{"compound": "Pnma LaScO₃(100) on Fm3̄m Ir(100)", "method": "r2SCAN+rVV10", "remark": "this method missed its lab check", "out-of-plane high-frequency dielectric constant of the film": 4.65}
{"compound": "R3̄m PtCoO₂(0001) on I4/mcm Mo₅Si₃(110)", "method": "r2SCAN+rVV10", "W_sep [J m⁻²]": 6.42, "closest atomic contact across the interface [angstrom]": 2.45, "interfacial contact potential [eV]": 0.82}